Computed values

| crystal | symmetry | case | method | remark | result |
|---|---|---|---|---|---|
| orthorhombic In$_{2}$Te$_{5}$ | Cmc2$_{1}$, orthorhombic | two-dimensional crystal, 2 layers thick | PBE+D3(BJ) | - | avg. NN distance r$_{NN}$ 2.828 Å; thickness t measured between outermost atomic centres 10.90 Å; avg. interlayer spacing 6.689 Å |
| monoclinic NbTaScLaO$_{8}$ | C2, monoclinic | - | LDA | - | heat of formation -3.4 eV/atom |
| monoclinic CdZnMg$_{4}$O$_{6}$ | Cm, monoclinic | - | PBEsol | - | E$_{mix}$ (ref. Mg$_{5}$ZnO$_{6}$ and ZnCd$_{5}$O$_{6}$, both P31m) 1.638 meV/atom |
| HgCd2S2Se | P3m1 | (11-20) surface, 4.2 Å film | HSE06 | - | calculated bandgap energy 2.7 eV |
| B3 AlAs | - | neutral antisite Al on the As sublattice, 32 atoms/cell | revPBE+D3(BJ) | - | total spin moment per cell 1.998 μ_B; largest atomic spin magnetic moment 0.183 μ_B |
| CoSi2 | - | (110) film, about 9 Å thick | PBEsol | - | work function Φ 4.9 eV |
| Cd2Zn3S5 | Cm | Cu substituting for Zn (site 2 of 3), 1 in 9 | PW91 | - | calculated width of the largest electronic gap close to E$_{F}$ 1.294 eV; calculated E$_{LUMO}$ − E$_{HOMO}$ 0.000 eV |
| hexagonal Sn$_{3}$Sc (0001) | P6$_{3}$/mmc, hexagonal | t$_{film}$ = 11.3 Å | r2SCAN+SOC | doubtful: it includes the strain energy of another functional's geometry | E$_{surf}$ 0.4 J/m2 |
| Ga6SeS5 | Cm | sheet, 2 layers | PBE0@PBE | - | calculated minimum direct band gap 3.399 eV |
| monoclinic Ni$_{4}$Pd$_{2}$Fe (100) | C2/m, monoclinic | t$_{film}$ = 12.7 Å | PBEsol | - | calculated bandgap energy 0.0 eV |
| GeSi5 | I-4m2 | neutral Cu interstitial, 30-atom cell | PBEsol | - | largest displacement of a host atom 0.070 Å |
| orthorhombic PtIrGe$_{2}$ | Pmn2$_{1}$, orthorhombic | - | rev-vdW-DF2 | - | density of states within about 0.4 eV of the Fermi energy 0.186 states/eV per atom |
| reidite (ZrSiO4) | I41/a | (001) surface, 7.8 Å film | PBE | - | EA 3.2 eV |
| trigonal MoSnSrO$_{6}$ (11$\bar{2}$0) | P312, trigonal | t$_{film}$ = 10.7 Å | HSE06@PBE | - | calculated bandgap energy 3.5 eV |
| tetragonal Co$_{2}$Fe$_{3}$ (001) | I4/mmm, tetragonal | t$_{film}$ = 7.0 Å | MEAM (force field) | - | E$_{surf}$ 2.5 J/m2 |
| tetragonal InAlN$_{2}$ | P4/mmm, tetragonal | - | PET-OMat-S (machine-learned potential) | - | mean atomic volume 11 A^3/atom |